Computed values

According to DFT (r2SCAN), Cd2Se4TeZn3 [Imm2, no. 44] (remark: without LO-TO splitting) has a top optical phonon of 219 cm⁻¹.

At the DFT (r2SCAN) level, ZrAuCu4 [F-43m] (+0.8% biaxial strain in the (111) plane) (remark: without LO-TO splitting) shows a top optical phonon of 322 cm⁻¹.

At the r²SCAN+SOC level, Au2RhY [I4/mmm, no. 139] shows a density of states within about 0.2 eV of the Fermi level of 0.292 states/eV per atom and a mean Fermi velocity of 4.679 10⁵ m/s.

At the rVV10 level, Bi2Pb2STe4 [R3m, no. 160] shows a hole mass (harmonic mean over directions) of 0.499 m_e, a shear modulus (Hill average) of 8.50 GPa, a Young's modulus (Hill average) of 23.48 GPa, an elastic constant C11 of 54.75 GPa and an elastic constant C12 of 25.63 GPa.

According to DFT (r2SCAN), AlAs2Ga2Sb [P3m1, no. 156] has a volume of 24.9 Å³ per atom.

According to hybrid DFT (HSE06), CsNaP2Zn2 [P4mm, no. 99] has an energy of formation of -0.45 eV per atom.

At the DFT (r2SCAN) level, MgYZn4 [P6/mmm] shows a lattice constant a of 4.309 Å, a lattice constant c of 6.779 Å, a density of 5.707 g/cm³ and a mean distance to the nearest neighbour of 2.664 Å.

According to DFT (PBEsol), As3Ga3InN [Amm2, no. 38] (remark: without LO-TO splitting) has a top optical phonon of 449 cm⁻¹.

At the BEEF-vdW level, FeKO3 [R3, no. 146] shows an energy of formation of -1.31 eV per atom.

According to hybrid DFT (HSE06), Sc3SeTe2 [Immm, no. 71] has a bulk modulus of 71 GPa.

According to PET-OMat-S (machine-learned potential), Al6Ir4NbTa [I4/mmm, no. 139] has a lowest optical phonon at the zone centre (negative if imaginary) of 85.13 cm⁻¹.

According to DFT (LDA), Fe2WZr [P4/mmm, no. 123] has a density of states within about 0.2 eV of the Fermi level of 0.932 states/eV per atom, a mean Fermi velocity of 2.823 10⁵ m/s, a spin polarisation near the Fermi level of 49.46 % and a largest spin moment on one atom of 1.030 μB.